DFT results

PBE+D3(BJ) gives BiSb3Se2Te3S [Cm] an energy of mixing ΔE$_{mix}$ (reference states: BiSb$_3$Se$_2$Te$_4$ and BiSb$_3$Se$_2$S$_4$, both in space group Cm) of 12.30 meV atom⁻¹.